clean GaAs(110), neutral Se atom on As's site, 1.35 nm² cell
functional: r2SCAN+rVV10
mean Se–host bond length ⟨d⟩ at a site in the outermost atomic layer: 2.50 Å
average Se–host bond length for Se in the second atomic layer: 2.54 Å
d_mean of the Se–host bonds, Se in the 3rd atomic layer: 2.57 Å
average selenium–host bond distance in the fourth atomic layer: 2.55 Å
average bond length between a Se atom in the sixth atomic layer and its host neighbors: 2.55 Å